Simulation summary

r2SCAN+rVV10 predicts that neutral antisite Mo on the Se sublattice (next to 2 Mo and 1 Ti) in Mo3TiS4Se4 [Pmm2] (calculated in a cell of 24 atoms) has a density of states within about 0.4 eV of the Fermi level of 0.273 states/eV per atom.

PBE+D3 predicts that the (11-20) surface of Ba2Ag2PBi [P-6m2] (9.4 Å film) has an ionization potential of 3.53 eV.

GGA-PBEsol predicts that a (10-10)-oriented surface of calcium nitride hydride [P-3m1] (d_slab = 9.0 Å) has an electron affinity of 1.28 eV.

GGA-PBE gives a (100)-oriented surface of CoRuV2Si2 [Pmn21] (d_slab = 5.5 Å) a work function of 4.69 eV.

PET-MAD-S 1.6 (machine-learned potential) predicts that NbTiSi4 [F222] has a bulk modulus of 147 GPa.

PET-OMat-S (machine-learned potential) predicts that the (110) surface of CdZnSb4 [F222] (6.9 Å film) has a surface energy of 0.37 J/m2.

GGA-PBEsol gives a (11-20)-oriented surface of NiCoGe2Si2 [R-3m] (d_slab = 5.8 Å) a mean distance to the nearest neighbour of 2.317 Å, a distance between the film's outermost nuclei of 4.164 Å and a shortest distance between two atoms of 2.263 Å.

GGA-PBE predicts that a (110)-oriented surface of GaSc [Pm-3m] (d_slab = 4.7 Å) has a work function of 3.60 eV.

LDA gives a (11-20)-oriented surface of HfSiC2 [P3m1] (d_slab = 6.7 Å) a calculated band gap of 1.14 eV.

revPBE gives an isolated sheet of ReMoS4 (with +1.6% equibiaxial strain applied in the sheet plane) a density of states within about 0.4 eV of the Fermi level of 0.455 states/eV per atom.

GGA-PBE predicts that neutral antisite S on the P sublattice in Au3PS3 [R3c] (calculated in a cell of 28 atoms) has a calculated widest gap near the Fermi level of 0.722 eV and a calculated gap between filled and empty levels of 0.000 eV.

RPBE gives Nb4C5 [I4/m] (remark: doubtful: it includes the strain energy of another functional's geometry) a formation energy of -0.12 eV/atom.

PBE+D3(BJ) gives a sheet of InGaS2 [R3m] (2 layers) a calculated band gap of 1.47 eV.

GGA-PBEsol predicts that a (110)-oriented surface of TlCsClI [P4mm] (d_slab = 6.8 Å) has an ionization potential of 4.89 eV.

GGA-PBE gives an isolated sheet of SnCdCl4 a lattice constant a of 4.057 Å, a lattice constant b of 7.167 Å, a mean distance to the nearest neighbour of 2.716 Å, a height between the outermost atoms of 2.994 Å and a mean distance from Cd to its 6 nearest neighbours of 2.695 Å.

GGA-PBE gives Ge incorporated on the B sublattice in calcite-type scandium borate (1/8 substitution) (remark: doubtful) a largest spin moment on one atom of 0.339 μB.

PET-MAD-S 1.6 (machine-learned potential) gives InTi2C MAX phase a volume of 15.0 Å³/atom.

GGA-PBEsol predicts that N substituting for C (next to 1 Si and 3 Ta) in TaSiC2 [P3m1] (1 in 16) has a density of states within about 0.4 eV of the Fermi level of 0.277 states/eV per atom.

RPBE gives a (001) thin film of stannic oxide (with a thickness of about 8 Å) a calculated smallest direct gap of 0.427 eV.

GGA-PBEsol gives a (10-10) film of GaN (about 14 Å thick, with In for the outermost Ga) an ionization potential of 4.81 eV.

GGA-PBEsol predicts that the (001) surface of WMo2 [Fmmm] (20.0 Å film) has a mean distance to the nearest neighbour of 2.682 Å, a distance between the film's outermost nuclei of 17.58 Å and a shortest distance between two atoms of 2.645 Å.

GGA-PBEsol predicts that Cu4Mn2SnPtS8 [Amm2] has a magnetic moment of 0.40 μB/atom.

vdW-DF2 predicts that a (10-10) thin film of GaZnAu (with a thickness of about 12 Å, orientation given in the ordered crystal's own axes) has a density of states within about 0.2 eV of the Fermi level of 0.362 states/eV per atom.

GGA-PBE predicts that Al incorporated on the Si sublattice (site 1 of 4) in silicon dioxide [P1] (1/8 substitution) has a net spin moment of the cell of 1 μB and a largest spin moment on one atom of 0.289 μB.

SCAN gives a sheet of BaSnF4 [P4/nmm] (2 layers) a calculated smallest direct gap of 3.778 eV.

r2SCAN+rVV10 gives La incorporated on the Ca sublattice in NbBiCa2O6 [Amm2] (1/8 substitution) (remark: doubtful: it includes the strain energy of another functional's geometry) a substitution energy of -0.29 eV.

GGA-PBE gives O substituting for N in Ge3N4 [I-43d] (1 in 16) (remark: doubtful: it includes the strain energy of another functional's geometry) a substitution energy of -0.71 eV.

optB86b-vdW predicts that a sheet of 1T-HfS2 [P-3m1] (1 layer) has an electron effective mass of 0.42 m_e.

GGA-PBEsol gives ordered Rb0.5K0.5Sn4P3O12 [R3] a hole mass (harmonic mean over directions) of 2.801 m_e and an energy of mixing from KSn4P3O12 and RbSn4P3O12 in the R3c structure of 0.106 meV/atom.

LDA predicts that a (010)-oriented surface of ordered WGe0.5Si1.5 [Amm2] (d_slab = 9.1 Å) has a density of states within about 0.2 eV of the Fermi level of 0.525 states/eV per atom.

MACE-MPA-0 (machine-learned potential) gives a (110)-oriented surface of rock-salt titanium mononitride [Fm-3m] (d_slab = 10.5 Å) a surface energy of 2.58 J/m2.

r²SCAN predicts that BaPbTi2O6 [I4mm] has a calculated widest gap near the Fermi level of 2.514 eV and a calculated gap between filled and empty levels of 2.514 eV.